Computed values

At the mBEEF level, Cr<sub>5</sub>Mn (Cmmm, #65) (remark: doubtful: it includes the strain energy of another functional's geometry) shows a ΔH<sub>f</sub> of 0.32 eV/atom.

According to hybrid DFT (HSE06), Cs2RbIn9 (I-4m2) (remark: doubtful: it includes the strain energy of another functional's geometry) has a ΔH<sub>f</sub> of -0.20 eV/atom.

According to r2SCAN+SOC, Zr<sub>6</sub>MoAg (C2/m, #12) (remark: doubtful: it includes the strain energy of another functional's geometry) has a ΔH<sub>f</sub> of 0.00 eV/atom.

According to DFT (LDA), CdHg<sub>3</sub>S<sub>2</sub>Te<sub>2</sub> (Amm2, #38) (remark: doubtful: it includes the strain energy of another functional's geometry) has a ΔH<sub>f</sub> of -0.21 eV/atom.

According to DFT (PBEsol), Ca<sub>4</sub>In<sub>2</sub>O (I4<sub>1</sub>/amd, #141) has a ΔH<sub>f</sub> of -1.18 eV/atom.

According to r2SCAN+D3(BJ), Zn<sub>2</sub>SnPbAs<sub>2</sub>Sb<sub>2</sub> (C2, #5) (remark: doubtful: it includes the strain energy of another functional's geometry) has a ΔH<sub>f</sub> of -0.08 eV/atom.

At the DFT (PBEsol) level, Fe2PtCo5Ni (Cm) shows a ΔH<sub>f</sub> of -0.02 eV/atom.

According to DFT (LDA), Y2RuCo (Fm-3m) (remark: doubtful: it includes the strain energy of another functional's geometry) has a ΔH<sub>f</sub> of -0.21 eV/atom.

According to DFT (r2SCAN), Zr<sub>3</sub>Mn<sub>3</sub>Ir<sub>3</sub>Si<sub>2</sub>Ge (Imm2, #44) has a ΔH<sub>f</sub> of -0.47 eV/atom.

According to mBEEF, K2Pb2Ge2O7 (P-3) has a ΔH<sub>f</sub> of -1.82 eV/atom.

According to hybrid DFT (HSE06), CaPd<sub>4</sub>P<sub>2</sub> (P4<sub>2</sub>/mnm, #136) (remark: doubtful: it includes the strain energy of another functional's geometry) has a ΔH<sub>f</sub> of -0.86 eV/atom.

According to r2SCAN+SOC, LaHfAu<sub>2</sub>Ga<sub>2</sub> (P-6m2, #187) (remark: doubtful: it includes the strain energy of another functional's geometry) has a ΔH<sub>f</sub> of -0.76 eV/atom.

According to DFT (PBEsol), Zn<sub>2</sub>SiGeP<sub>3</sub>Sb (P1, #1) has a ΔH<sub>f</sub> of -0.15 eV/atom.

According to DFT (PBEsol), Cs4Au4I7Br5 (Cmm2) has a ΔH<sub>f</sub> of -0.96 eV/atom.

At the DFT (r2SCAN) level, ZrZn3 (P63/mmc) shows a ΔH<sub>f</sub> of -0.32 eV/atom.

At the WC level, Sr<sub>2</sub>Pd<sub>2</sub>Bi<sub>3</sub> (C2/m, #12) (remark: doubtful: it includes the strain energy of another functional's geometry) shows a ΔH<sub>f</sub> of -0.63 eV/atom.